Simulation summary

| crystal | symmetry | case | functional | remark | result |
|---|---|---|---|---|---|
| La2OCl | R-3m | - | HSE06 hybrid DFT | - | density of states within about 0.2 eV of the Fermi level 0.524 states/eV per atom; mean Fermi velocity 5.104 10⁵ m/s; shear modulus (Hill average) 44.38 GPa; Young's modulus (Hill average) 109.3 GPa; elastic constant C11 134.1 GPa; elastic constant C12 39.93 GPa |
| MgNbRuNi | F-43m | - | HSEsol | - | density of states within about 0.2 eV of the Fermi level 0.679 states/eV per atom; mean Fermi velocity 4.138 10⁵ m/s |
| Mg4Pd2GaAl | P-6m2 | - | r2SCAN meta-GGA | - | density of states within about 0.2 eV of the Fermi level 0.293 states/eV per atom |
| TiNbGaAl | Pmmm | biaxial ε_∥ = -2%, (100) plane | GGA-PBEsol | - | density of states within about 0.2 eV of the Fermi level 0.563 states/eV per atom; mean Fermi velocity 4.792 10⁵ m/s; energy relative to the unstrained cell 4.147 meV/atom; mean in-plane stress, positive in tension -2.379 GPa |
| MoCo5 | P-62m | - | r2SCAN meta-GGA | doubtful | density of states within about 0.2 eV of the Fermi level 0.982 states/eV per atom; spin polarisation near the Fermi level -38.45 %; largest spin moment on one atom 1.602 μB |
| HfTiSi | P4/nmm | +0.8% uniaxial strain along [110] | r2SCAN meta-GGA | - | density of states within about 0.2 eV of the Fermi level 0.791 states/eV per atom; energy relative to the unstrained cell 0.705 meV/atom; uniaxial stress, positive in tension 1.711 GPa |
| Zr5Hg | P4/mmm | - | GGA-PBEsol | - | density of states within about 0.2 eV of the Fermi level 1.083 states/eV per atom |
| Li2CuAs | P63/mmc | - | r2SCAN+SOC | - | density of states within about 0.2 eV of the Fermi level 0.071 states/eV per atom |
| Hf2PtSi2 | Immm | - | vdW-DF2 | - | density of states within about 0.2 eV of the Fermi level 0.550 states/eV per atom |
| Sc4AgAl3 | Pmmm | - | WC | - | density of states within about 0.2 eV of the Fermi level 0.710 states/eV per atom |
| Co2Ni4In2BC | I4/mmm | on the lattice of Ir2Ni4In2BC | r2SCAN meta-GGA | - | density of states within about 0.2 eV of the Fermi level 0.423 states/eV per atom; spin polarisation near the Fermi level 1.32 %; largest spin moment on one atom 1.508 μB |
| NbTaAl6 | P4/mmm | - | GGA-PBEsol | doubtful: the average over energy may be far from the value at the Fermi level itself, and can even change the other way | density of states within about 0.2 eV of the Fermi level 0.142 states/eV per atom |